DFT results

- Hf4TiNbN6 [P3m1], +1.8% shear strain between [0001] and [1-100]: DFT (r2SCAN) density of states within about 0.4 eV of the Fermi energy 0.324 states/eV per atom, E(ε) − E(0) 2.423 meV/atom, τ_shear 3.904 GPa
- PtMo3S4Te4 [#10]: vdW-DF-cx density of states within about 0.4 eV of the Fermi energy 0.437 states/eV per atom
- SnTe2 [Fd-3m]: DFT (r2SCAN) density of states within about 0.4 eV of the Fermi energy 0.572 states/eV per atom, Hill shear modulus 11.05 GPa, VRH Young's modulus 28.79 GPa, elastic stiffness c11 38.27 GPa, elastic stiffness c12 17.37 GPa, elastic stiffness c44 11.47 GPa
- intermetallic Pt10NiPd [#10]: optB86b-vdW density of states within about 0.4 eV of the Fermi energy 1.205 states/eV per atom, spin polarisation near the Fermi level -5.12 %, maximum spin magnetic moment on a single atom 0.463 Bohr magnetons
- molybdenum sulfide (MoS3) [#113]: DFT (LDA) density of states within about 0.4 eV of the Fermi energy 0.588 states/eV per atom
- intermetallic TiVRh [#13], at a pressure of 5 GPa: hybrid DFT (HSE06) density of states within about 0.4 eV of the Fermi energy 0.605 states/eV per atom
- BaSr2Ag3O6 [C2/m]: optB88-vdW density of states within about 0.4 eV of the Fermi energy 0.176 states/eV per atom
- intermetallic Mg4Sc6HfZr [#139], (001) in-plane biaxial strain of +1%: rev-vdW-DF2 density of states within about 0.4 eV of the Fermi energy 1.119 states/eV per atom
- bismuth iridium oxide (Bi2Ir2O7) [#227], (111) in-plane biaxial strain of +1.5%: r2SCAN-L density of states within about 0.4 eV of the Fermi energy 0.366 states/eV per atom, E(ε) − E(0) 5.237 meV/atom, average of the two in-plane principal stresses (tension taken as positive) 4.600 GPa
- niobium silicide (Nb10Si7) [#162]: r2SCAN+SOC density of states within about 0.4 eV of the Fermi energy 0.454 states/eV per atom
- Fe8Au [Immm], no spin: HSE03 (remark: doubtful: the cells may differ in a second way, such as a distortion that only some of them made, so their differences needn't come from the stated change) density of states within about 0.4 eV of the Fermi energy 1.066 states/eV per atom
- TaNb2WS8 [P-6m2]: MS2 density of states within about 0.4 eV of the Fermi energy 0.511 states/eV per atom
- vanadium tungsten molybdenum sulfide (V2WMoS8) [#44]: r2SCAN+D3(BJ) density of states within about 0.4 eV of the Fermi energy 0.174 states/eV per atom, spin polarisation near the Fermi level -57.14 %, maximum spin magnetic moment on a single atom 1.000 Bohr magnetons
- Sn3NbS5Se3 [#8], at a pressure of 0.5 GPa: DFT (r2SCAN) density of states within about 0.4 eV of the Fermi energy 0.302 states/eV per atom
- Fe2RhOsLa4Si8 [#8], (001) in-plane biaxial strain of +1.5%: hybrid DFT (HSE06) density of states within about 0.4 eV of the Fermi energy 0.306 states/eV per atom
- iridium lithium magnesium germanide (Ir8Li3MgGe4) [#139]: DFT (PBEsol) density of states within about 0.4 eV of the Fermi energy 0.239 states/eV per atom, Hill shear modulus 93.02 GPa, VRH Young's modulus 240.5 GPa, elastic stiffness c11 352.0 GPa, elastic stiffness c12 149.5 GPa, elastic stiffness c13 110.7 GPa